Computed values

Formula, Case, Functional, Remark, ε(0/-1) − E_VBM (monolayer MoS2) [eV], "(0/-1) thermodynamic charge transition level referenced to the conduction-band minimum of monolayer MoS2, positive downward [eV]", Thermodynamic transition level ε(0/-1) relative to the valence band maximum of amorphous SiO2 [eV], "Trap depth below the conduction band of amorphous SiO2, 0/-1 transition [eV]"
H interstitial near the amorphous SiO2/monolayer MoS2 interface, "0.4 Å into monolayer MoS2 from interface 1, bonded to 1 O in charge state +1 and to 1 S in charge state -1", HSE06+D3(BJ), one site in one model; this method missed its lab check, 1.88, 0.24, 4.58, 2.89